With HISS, we obtain for an O-vacancy defect near the Hf0.5Zr0.5O2(100) (orthorhombic)/Al2O3 (amorphous) interface (4.2 Å into the amorphous Al2O3 from interface 1, at a site bonded to 3 Al) (remark: one site in one model; a metastable level in HSE06; the same calculation in HSE06 missed its lab check) a CTL (+1/0) relative to the o-Hf0.5Zr0.5O2 VBM of 4.31 eV.